Calculated properties

When the (100) surface of BaZrGe2 (Pmn2_1, no. 31) (3.9 Å thick) is calculated with MACE-MPA-0 (machine-learned potential), the surface energy is 0.66 J/m².
We ran r2SCAN+SOC on PtNi3Si4 (Pm, no. 6) and found that its density of states within about 0.4 eV of the Fermi level is 0.278 states/eV per atom.